[HSE06] Ca2BiF in P21/c, (100) surface, 8.8 Å film: ionization potential = 3.34 eV
[HISS] ZnInPS(11-20) in R3m, film 12.0 angstroms in thickness: ionization potential = 6.24 eV
[PBEsol+SOC] Cs2LiCrBr6 in P-3m1, (10-10) surface, 6.4 Å film: ionization potential = 5.10 eV
[PBEsol] MgCd2HgTe4 in R3m, (11-20) surface, 9.2 Å film: ionization potential = 5.30 eV
[SCAN] Rb2PbO3 in Pnma, (110) surface, 7.9 Å film: ionization potential = 4.43 eV
[PBEsol] RbAuS2 in Cmcm, (100) surface, 11.4 Å film: ionization potential = 4.32 eV
[r2SCAN] InAl2P2As, (100) film, approximately 8 Å thick, indexed in the unit cell of the ordered structure: ionization potential = 5.65 eV
[HSE06] ScSe2, Ti substituting for Sc in a sheet, 1 in 12: ionization potential = 6.02 eV
[LDA] In3GaSe2S2 in Pm, sheet, number of layers: 1 (remark: doubtful): ionization potential = 6.36 eV
[rMS-RPBEl] NaAgCdSe2(11-20) in P3m1, film 6.5 angstroms in thickness: ionization potential = 4.71 eV
[r2SCAN] CsBeBr3(010) in Cmc21, film 14.2 angstroms in thickness (remark: doubtful: the cells may differ in a second way, such as a distortion that only some of them made, so their differences needn't come from the stated change): ionization potential = 6.67 eV
[r2SCAN] InAl2P3 in Cc, (010) surface, 5.9 Å film: ionization potential = 5.64 eV